Calculated properties

[rev-vdW-DF2//r2SCAN+rVV10] adsorption structure of Mo(CO)₆ on dehydrated a-SiO₂ bearing 1.4 free OH nm⁻² and strained, surface-exposed silicon atoms, molecularly adsorbed at 0.69 per nm² (remark: the same calculation in r2SCAN+rVV10 missed its lab check; one small patch, and a learned potential made the glass; the surface is metastable, as it has a lower form): adsorption energy E_ads (negative = exothermic) = -0.51 eV